Computed values

The band of the Si-O stretch of OH bonded to Al and Si (one mode per cell) at the reacting site before the step Al-O-H* + Hf(NMe2)4 → Al-O-Hf(NMe2)3* + HNMe2 (earlier: AlMe3 monomer binds at O-H and loses Me as CH4, then H2O replaces the grafted group's Me with OH, releasing CH4 (twice)) on α-cristobalite SiO2(101) slab bearing 4.9 single silanols (≡Si-OH) per square nanometer of surface (A_cell = 1.6 nm²) was studied in r2SCAN+rVV10 (remark: such values missed their lab check in r2SCAN+rVV10; less sure, as it couples to atoms that were held), where its band position (harmonic approximation) equals 824 cm-1 and its harmonic vibrational frequency upon H-to-D isotopic substitution equals 790 cm-1.